{"formula": "niobium zirconium boride (Nb2Zr2B3)", "sg": "C2/m", "xc": "HSE", "cell volume per atom [Å³/atom]": 15}
{"formula": "Ga7AlTeSe7", "sg": "P3m1", "case": "neutral Te-on-Se antisite (site 7 of 7), 48-atom cell, from the pure elements", "xc": "HSE06+D3(BJ)", "remark": "doubtful: it includes the strain energy of another functional's geometry", "E_f [eV]": 0.5}
{"formula": "YbNi2As2", "sg": "Fmmm", "xc": "r²SCAN", "incompressibility [GPa]": 108}
{"formula": "Ru-Rh-Al compound RuRh4Al5", "sg": "P4/mmm", "case": "Ag_Ru, 1 in 4", "xc": "PET-MAD-S 1.6 (machine-learned potential)", "substitution energy E_sub [eV]": 1.4}
{"formula": "barium cobalt nickel phosphide (BaCoNiP2)", "sg": "I-4m2", "case": "(100)-oriented surface, 7.6 Å film", "xc": "r²SCAN", "work function [eV]": 3.6}
{"formula": "KNa2Cu3P2", "sg": "R-3m", "case": "Zn substituting for Cu, 1 in 12", "xc": "vdW-DF-cx", "remark": "doubtful: it includes the strain energy of another functional's geometry", "substitution energy E_sub [eV]": 0.4}
{"formula": "strontium hafnate", "sg": "Cmcm", "case": "Ba_Sr (8-fold site), 1 in 8", "xc": "r²SCAN", "substitution energy E_sub [eV]": 0.1}
{"formula": "V-Cr-Ru-Ga compound VCrRuGa", "sg": "F-43m", "case": "(110)-oriented surface, 8.4 Å film", "xc": "GGA-PBEsol", "remark": "doubtful", "average nearest-neighbour interatomic distance [angstrom]": 2.452, "geometric slab thickness excluding atomic radii [angstrom]": 6.817, "minimum nearest-neighbour distance [angstrom]": 2.281}